Calculated properties

Within DFT (LDA), a Ni substitutional on Ti in Ti3Al (trititanium aluminide) (P63/mmc) (1 out of 18) (remark: doubtful: it includes the strain energy of another functional's geometry) is found to have a substitution energy E_sub of 0.35 eV.